{"compound": "wurtzite GaN with Fe on 4.17% of the cation sites", "system": "stress-free, one quasi-random Ga46Fe2N48 cell", "method": "r2SCAN meta-GGA", "remark": "not checked against measurements", "thickness coupling coefficient kt² [%]": 1.4}
{"compound": "wurtzite GaN co-doped with Sr (8.33% of cation sites) and Zr (8.33% of cation sites)", "system": "fully relaxed Ga40Sr4Zr4N48 supercell, one special quasi-random structure", "method": "DFT-LDA", "remark": "not checked against measurements", "thickness coupling coefficient kt² [%]": 2.7}